Computed values

When a (111) slab of fcc Co (6.0 Å thick) is calculated with PBEsol+SOC, the magnetic moment is 1.65 μB/atom.
When SrPdAs (No. 63) is calculated with PBEsol, the bulk modulus is 72 GPa.
We ran vdW-DF3-opt1 on a slab model of the (110) surface of TiRh2Al3 (thickness ≈ 8 Å, indices referred to the ordered cell, Cu substituted for the outermost Al) and found that its work function is 4.67 eV.
When a Re_{W} center in Ba3W2O9 (No. 167) (sublattice concentration 1/4) is calculated with PBE0, the calculated widest gap near the Fermi level is 2.552 eV, the calculated gap between filled and empty levels is 2.340 eV and the net spin moment of the cell is 1 μB.